According to PBE0, orthorhombic CSe2 in Pbcn (at 4 GPa) (remark: doubtful: it includes the strain energy of another functional's geometry) has an enthalpy relative to the P42/mnm structure of -18.24 meV/atom.